Simulation summary

## monoclinic ZrO2 [P21/c], La on Zr's site next to La on Zr's site, charge -1, spin 1/2, about C1 symmetry, nucleus: Zr with 7 O at 2.05 to 2.27 Å, 2.18 Å from the atom with the most spin
r²SCAN on HSE06 geometries results
remark: this charge is never the stable one; the isotropic part lacks core polarization; in a test radical the isotropic part was over 25% off the all-electron value
⁹¹Zr anisotropic hyperfine coupling constant b (A∥ = a + 2b): 0.41 MHz